Simulation summary

| crystal | space group | system | method | remark | result |
|---|---|---|---|---|---|
| Ti5O9 | P-1 | La substituting for Ti (site 6 of 6), 1 in 10 | r2SCAN+D3(BJ)-ATM | - | DOS within ~0.4 eV of E_F 0.411 states/eV per atom; spin polarisation in the vicinity of the Fermi level 54.75 %; total spin moment per cell 2.959 μ_B; largest local magnetic moment (spin contribution) 0.429 μ_B |
| Fe₂Ga₂IrRuTi₂ | P4̄m2, tetragonal | - | r2SCAN meta-GGA | - | DOS within ~0.4 eV of E_F 0.558 states/eV per atom; spin polarisation in the vicinity of the Fermi level -59.63 %; largest local magnetic moment (spin contribution) 0.820 μ_B |
| Ag2In3Sn2 | C2/m | (110) surface, 8.4 Å film | HSE06 hybrid DFT | - | E_vac − E_F 4.02 eV |
| Cd₇Se₃Te₄ | P1, triclinic | Br_Te (site 2 of 4), on 1 of 8 sublattice sites | DFT (PBEsol) | - | ΔE_sub 0.20 eV |
| τ-AlMn | P4/mmm, tetragonal | Ag_Mn, on 1 of 16 sublattice sites | vdW-DF2 | doubtful: it includes the strain energy of another functional's geometry | ΔE_sub 1.25 eV |
| ordered MnFe₂Mg₀.₅Zn₀.₅N | I4/mmm, tetragonal | - | PET-OMat-S (machine-learned potential) | - | formation energy -0.16 eV/atom |
| Au₄MgTi | - | thin (010)-oriented layer, t_film ≈ 9 Å, surface ∥ parent {001}_tet, Hg replacing the outermost Au | DFT (PBEsol) | - | E_vac − E_F 4.54 eV |
| AuPt₅Zn₂ | Pbam, orthorhombic | neutral Au_Pt (site 1 of 3), 32-atom host supercell, chemical potentials taken from the elemental phases | SevenNet-l3i5 (machine-learned potential) | - | formation energy E_f 0.30 eV |